First-principles data

formula & space group & case & theory & DOS near EF (about ±0.4 eV) [states/eV per atom] \\
\hline
SrIn6Ga2 & P4/mmm & - & DFT (r2SCAN) & 0.405 \\
Y8NSe3S3 & R-3m & neutral yttrium self-interstitial, 30-atom host supercell & DFT (LDA) & 0.452 \\
Ba2Mg3Si4 & P-1 & substitutional strontium impurity at the barium site (14-fold site), on 1 of 8 sublattice sites & HSEsol & 0.213 \\
SrPdAg4 & P-6m2 & substitutional platinum impurity at the palladium site, on 1 of 6 sublattice sites & DFT-PBEsol & 0.290 \\